{"compound": "ScCuOSe", "space_group": "P4/nmm", "method": "PET-OMat-S (machine-learned potential)", "volume [Å³/atom]": 15.1}
{"compound": "Ta₃Mo₃Ge₂Si", "space_group": "P6̄2m, no. 189", "method": "SevenNet-0 (machine-learned potential)", "remark": "without LO-TO splitting", "highest optical phonon frequency at Γ [cm^-1]": 334}